DFT results

crystal; symmetry; case; functional; remark; binding energy to the dislocation (positive = attractive) at a Fermi level 0.07 eV above the VBM [eV]; binding energy to the dislocation (positive = attractive) at a Fermi level 0.59 eV above the VBM [eV]
silicon; Fd-3m; Mo_i at the 90° Shockley partial, Burgers vector 1/6⟨112⟩, line along ⟨110⟩, glide plane (111), core structure: glide set, with the double-period reconstruction, one defect per 15.4 Å of line; r2SCAN; this method missed its lab check; 0.40; 0.39